DFT results

transition-state theory on HSE06-D3(BJ)//r²SCAN+rVV10 run on clean strained-Si (001) surface (2×1, +3.0% in-plane strain), reaction Ga (second layer) + Si (top layer) → Ga (top layer) + Si (second layer) (direct exchange between the top two layers; the two bonded atoms swap places directly, with no adatom or vacancy to help), 2.51 nm² surface cell (remark: not checked against measurements; a bare dimer is flat rather than buckled in some state; a structure isn't fully relaxed; its electronic state is in doubt; on this stretched face a flat dimer may be lower; other bonds change too) finished: log10 of the rate constant of crossing the barrier in s⁻¹ (400 °C) = 0.2, log10 of the rate constant of crossing the barrier in s⁻¹ (600 °C) = 3.3, log10 of the rate constant of crossing the barrier in s⁻¹ (800 °C) = 5.2, log10 of the rate constant of crossing the barrier in s⁻¹ (1000 °C) = 6.5
ωB97M-V//ωB97X-D3(BJ) run on vapor-phase addition reaction between Ta((CH3)3CN)(N(CH3)2)3 and CH3OH that yields Ta((CH3)3CNH)(N(CH3)2)3(CH3O) (remark: not checked against measurements) finished: activation enthalpy at 298 K (from separated reactants, singlet path) = 0.4 kJ/mol
scalar-relativistic r²SCAN run on isolated Ti⁰–Cr⁰ atom pair, putative electronic ground state finished: energy of the next electron configuration found above the lowest (0.2 Å apart) = 0.11 eV, energy of the next electron configuration found above the lowest (0.25 Å apart) = 0.39 eV, energy of the next electron configuration found above the lowest (0.4 Å apart) = 0.59 eV, energy of the next electron configuration found above the lowest (0.45 Å apart) = 0.07 eV, energy of the next electron configuration found above the lowest (0.5 Å apart) = 0.47 eV, energy of the next electron configuration found above the lowest (0.7 Å apart) = 0.04 eV
ωB97M-V/C-PCM//B3LYP-D4 run on Si-O bond-breaking step in wet etching of SiO2 (modeled by the Si(OSiH3)2(OCH3)-OSiH3 cluster) by liquid water, pure water, 3 explicit water molecules added, via the associative pathway (remark: this method missed its lab check) finished: Gibbs energy barrier at 25 °C (largest rise from the reactants or any minimum reached first) = 91.8 kJ/mol, log10 of the Eyring rate per bond in s⁻¹ (25 °C, in pure water) = -3.3
HSE06 run on baddeleyite-type hafnium dioxide, interstitial N atom (N_i), charge +2, spin 1/2, about C1 symmetry, nucleus: Hf with 7 O at 2.03 to 2.26 Å and 1 N at 2.93 Å, 2.93 Å from the atom with the most spin (remark: the isotropic part lacks core polarization) finished: isotropic ¹⁷⁷Hf hyperfine coupling a = 20.9 MHz, axial ¹⁷⁷Hf hyperfine coupling b (A∥ = a + 2b) = 1.63 MHz
rev-vdW-DF2 run on interstitial Se atom located within the sheet of suspended single-layer Janus 2H-MoSSe (remark: the same atoms are lower as another defect; its spin or shape changed in this method; such values missed their lab check) finished: transition level above valence band (0/-1) = 2.01 eV, transition level below conduction band (0/-1) = -0.39 eV, transition level relative to the vacuum level (0/-1) = -3.86 eV
rev-vdW-DF2 run on WO2(CH3)Cl(ads) → WO2Cl(ads) + CH3(ads) on W(110) (remark: this method missed its lab check; an earlier saddle may be higher; the saddle is mainly another motion than the bond's breaking) finished: activation barrier from the adsorbed reactant = 0.41 eV
ωB97X-D3(BJ) run on gaseous InMe(OSiMe3)⁺, singlet, cation of: methyl(trimethylsiloxo)indium finished: In-C distance (center to ligand) = 2.070 Å, In-O distance = 1.894 Å, C-In-O angle = 174 degrees